Computed values

With PBEsol, we obtain for the (101̄0) surface of TaNiSi (P6̄2m) (5.3 Å thick) a DOS within ~0.2 eV of EF of 0.961 states/eV per atom.
Calculations on V₅Rh₄Pd (P4/mmm) with HISS (remark: doubtful: the k-mesh, or the interpolation on it, may be too coarse) yield a DOS within ~0.4 eV of EF of 0.724 states/eV per atom.